Simulation summary

According to GGA-PBE, Co2Ag2Al3 [#8] (+2% [001] uniaxial strain, lateral dimensions fixed) has a mean distance to the nearest neighbour of 2.501 Å, a shortest distance from Ag to its first shell of neighbours of 2.611 Å and a longest distance from Ag to its first shell of neighbours of 3.299 Å.
According to GGA-PBEsol, a free-standing 2D crystal of PtSSe has a mean distance to the nearest neighbour of 2.428 Å, a height between the outermost atoms of 2.524 Å, a lattice constant a of 3.616 Å and a mean distance from the Pt site to its 6 nearest neighbours of 2.440 Å.
According to GGA-PBEsol, zincblende ZnSe [#216] (+2% [111] uniaxial strain, lateral dimensions fixed) has a mean distance to the nearest neighbour of 2.454 Å, a shortest distance from Se to its first shell of neighbours of 2.454 Å and a longest distance from Se to its first shell of neighbours of 2.469 Å.
At the GGA-PBE level, ordered Ba0.5Sr0.5TiO3 [#38] (+2.4% [010]/[001] shear strain) shows a mean distance to the nearest neighbour of 2.060 Å, a shortest distance from Sr to its first shell of neighbours of 2.664 Å and a longest distance from Sr to its first shell of neighbours of 3.065 Å.
At the r2SCAN+D3(BJ) level, calomel (HgCl) ((100) plane strained biaxially by +1%) (remark: doubtful) shows a mean distance to the nearest neighbour of 2.467 Å and a shortest distance from Hg to its first shell of neighbours of 2.467 Å.
According to DFT-LDA, KNaH2 [P4/mmm] (+1.5% shear strain between [110] and [001]) has a mean distance to the nearest neighbour of 2.575 Å, a shortest distance from Na to its first shell of neighbours of 2.575 Å and a longest distance from Na to its first shell of neighbours of 2.579 Å.
At the r²SCAN level, NiCu2Sn [#187] (cell parameters taken from AgCu2Sn) shows a mean distance to the nearest neighbour of 2.503 Å and a mean distance from the Ni site to its 6 nearest neighbours of 2.649 Å.
According to GGA-PBEsol, Ti5NiBSi2 [#38] (ε_biax = +2% in the (001) plane, all other strains zero) has a mean distance to the nearest neighbour of 2.411 Å, a shortest distance from B to its first shell of neighbours of 2.135 Å and a longest distance from B to its first shell of neighbours of 2.514 Å.
At the GGA-PBEsol level, a free-standing 2D crystal of GeGa2Te4 shows a mean distance to the nearest neighbour of 2.759 Å, a height between the outermost atoms of 10.06 Å, a lattice constant a of 4.003 Å and a mean distance from the Ga site to its 6 nearest neighbours of 2.837 Å.
According to GGA-PBEsol, SiGe2C [P-4m2] (+1.5% uniaxial strain along [100], other dimensions held) has a mean distance to the nearest neighbour of 2.155 Å, a shortest distance from Ge to its first shell of neighbours of 2.090 Å and a longest distance from Ge to its first shell of neighbours of 2.340 Å.
According to PBE+D3(BJ), ordered GaSe0.875S0.125 [#156] (ε_biax = +1% in the (0001) plane, all other strains zero) has a mean distance to the nearest neighbour of 2.457 Å, a shortest distance from Ga to its first shell of neighbours of 2.403 Å and a longest distance from Ga to its first shell of neighbours of 2.483 Å.
According to GGA-PBEsol, ordered Sc0.5In0.25Ga0.125Al0.125N [#8] (+4.5% [010] uniaxial strain, lateral dimensions fixed) has a mean distance to the nearest neighbour of 2.168 Å, a shortest distance from N to its first shell of neighbours of 2.078 Å and a longest distance from N to its first shell of neighbours of 2.371 Å.